First-principles data

Crystal	Space group	System	Theory	Remark	Result
(100) Sm5Tl3 surface	I4/mcm	Sm termination above Tl	DFT (r2SCAN)	-	surface energy per unit area 1.14 J m-2
CaB5O8(OH)·H2O	P21/c	silicon substituting for boron (SiB), on the 4e position, fractional coordinates 0.32, 0.05, 0.65	r2SCAN+rVV10 with HSE06 band edges	-	(-/+) defect level above the top of the valence band 4.64 eV; (-/+) defect level below the bottom of the conduction band 2.68 eV
TiNbC2	P4/mmm	(110) surface, ending in TiNbC2 over TiNbC2	DFT (r2SCAN)	-	work function 3.83 eV
(210) YPdZn surface	Pnma	Pd termination above Y	DFT (r2SCAN)	-	direction-averaged surface stress (tensile positive) 0.9 N/m
Si	-	vacancy-assisted diffusion of substitutional oxygen on silicon sites, neutral, unpaired electrons: 2	CCSD(T) embedded in RPA+	If the spin changes on the way, to 0 unpaired electrons, the barrier in r2SCAN could be as low as 1.97 eV; If the spin changes on the way, to 0 unpaired electrons, the barrier in HSE06 could be as low as 2.16 eV; In r2SCAN, in the smaller cell, this record's own spin lies at only 1.89 eV at the highest saddle of the path with 0 unpaired electrons; The program warned of gap_may_close and lost_moment; The region's orbitals weren't clearly set apart from the rest in both structures, so the two regions may not be alike; this method missed its lab check	3D migration barrier 2.39 eV
Ba4PtTi2O10	Cmce	-	DFT (r2SCAN)	-	Ti–O nearest-neighbor distance 1.78 Å; Pt–O nearest-neighbor distance 2.03 Å; Ba–O nearest-neighbor distance 2.68 Å
(100) Ba6Te2Se3S surface	C2/m	Ba2TeSe termination above Ba2SeS, from the bulk band edges	hybrid DFT (HSE06)	-	ionization potential 4.95 eV
(11-21) ZrNiAl-type LaPdSn surface	-	PdSn termination above La	DFT (r2SCAN)	-	work function 3.87 eV
beta-Ga2O3	C2/m	C on O's site next to Hf on Ga's site	PBE0	the host may rearrange around C_O–Hf_Ga(+2)	(+/2+) defect level above the top of the valence band 2.34 eV
HgBeSe2	Pna21	beryllium-site vacancy (VBe), under the most favorable growth conditions for the defect	r2SCAN with HSE06 band edges	-	E_form at the VBM (q = +4) 0.91 eV; E_form at the VBM (q = +3) 0.73 eV; E_form at the VBM (q = +2) 0.60 eV; E_form at the VBM (q = +1) 1.32 eV; E_form at the VBM (q = 0) 1.41 eV; E_form at the VBM (q = -1) 1.90 eV
(001) C4H20MnN4O18V6 surface	P-1	O (out of V2OH) termination above V, half a layer of O, O, OH, OH2, CH, V2H (out of V2OH) and CNH	r2SCAN+U+rVV10	-	on-site magnetic moment μ of the outermost Mn atoms 4.01 μB
Ba4Ge3S9Cl2	P63	(10-10) surface, ending in S (out of BaS) over half a plane of Cl, Ba (out of BaS) and S	r2SCAN+rVV10	-	calculated energy gap at the surface 2.42 eV
(110) TiNbFe4 surface	F-43m	2 Fe termination above TiNbFe2	DFT (r2SCAN)	-	work function 4.03 eV
(01-12) BaZr4(PO4)6 surface	R-3	P termination above O	DFT (r2SCAN)	-	change in distance of the outermost P atoms from the slab midplane on relaxation -1.53 Å
zinc-blende SiGe	F-43m	As on Si's site next to As on Si's site, an ordered alloy	hybrid DFT (HSE06)	As_Si–As_Si(+2) can rearrange into a lower defect; As_Si–As_Si can rearrange into a lower defect	total magnetic moment in charge state +2 0 μB
HfZrO4	Pc	vacancy of Hf next to interstitial H, an ordered alloy	hybrid DFT (HSE06)	-	(3-/-) defect level above the top of the valence band 1.65 eV; (3-/-) defect level below the bottom of the conduction band 3.93 eV
HfO2	-	Fe migration by the interstitial mechanism, polar orthorhombic, charge 0, unpaired electrons: 2	hybrid DFT (HSE06)	this method missed its lab check	ΔEm ([0 0 1] direction) 1.56 eV
Cr3Ge	Pm-3n	dilute La solute	DFT (r2SCAN)	it replaces Cr	solution energy at the solubility limit 6.22 eV; volume difference relative to the pure host 45.6 Å³ per solute atom
bixbyite In2O3	Ia-3	magnesium substituting for indium (MgIn)	DFT (r2SCAN)	-	(-/0) defect level above the top of the valence band 0.22 eV
C14H11KO4	C2/c	-	hybrid DFT (HSE06)	-	calculated bandgap in the monolayer limit 4.51 eV
chalcopyrite CdSnP2	-	antimony substituting for tin (SbSn)	r2SCAN+rVV10 with HSE06 band edges	-	(0/+) defect level above the top of the valence band 1.18 eV; (0/+) defect level below the bottom of the conduction band 0.02 eV
(001) La3Mg4Zn4 surface	Immm	2 Mg termination above Zn and, on the other side, La termination above LaZn2	DFT (r2SCAN)	-	γ_avg 0.91 J m-2; isotropic part of the mean tensile surface stress 0.6 N/m
4H-SiC	P63mc	N on C's site next to interstitial N	DFT (r2SCAN)	-	(+/2+) defect level above the top of the valence band 0.07 eV; (0/+) defect level above the top of the valence band 0.45 eV
SrCaTi2O6	Pmc21	(100) surface, ending in SrO over O, from the bulk band edges	DFT (r2SCAN)	-	ionization potential 3.70 eV
ordered BeTe0.6Se0.4	I-4m2	iodine substituting for tellurium (ITe), 4f (0, 0.5, 0.64), growth limit minimizing the defect's ΔHf	r2SCAN with HSE06 band edges	-	defect formation energy E^f for a mid-gap Fermi level 1.26 eV
zircon-type YAsO4	I41/amd	As on Y's site	r2SCAN with HSE06 band edges	further charges may be stable	E_ZPL (electron capture, initial charge +1) 5.08 eV; Franck–Condon shift for electron capture at charge +1 0.71 eV; average phonon energy for electron capture in charge state +1 75 meV; HR factor S, lower limit (e⁻ capture, charge state +1) 9.5; classical electron capture barrier ΔEb (initial charge +1) 6.68 eV; PL peak position for radiative electron capture by the +1 charge state 4.37 eV
SrRuO3	R-3c	(10-11) surface, ending in half a plane of Ru over O	DFT (r2SCAN)	-	change in distance of the outermost Ru atoms from the slab midplane on relaxation -0.68 Å
benitoite-type BaSnSi3O9	-	Si and Sn on each other's sites, charge: 0	DFT (r2SCAN)	-	close anti-site pair energy 2.60 eV
KMgP3O9	P-6c2	interstitial H	r2SCAN with HSE06 band edges	-	(-/+) defect level above the top of the valence band 3.87 eV; (-/+) defect level below the bottom of the conduction band 3.15 eV
SrB2S4	P21/c	Li on Sr's site	DD-RSH-CAM	further charges may be stable	(-/0) defect level above the top of the valence band 0.59 eV; (-/0) defect level below the bottom of the conduction band 3.90 eV
KHC2O4	P21/c	(10-2) surface, ending in K over HCO3, from the bulk band edges	r2SCAN+rVV10	-	ionization potential 6.21 eV
(001) Ba3Ca2Si2N6 surface	C2/c	Ba termination above N, from the bulk band edges	hybrid DFT (HSE06)	-	ionization potential 2.35 eV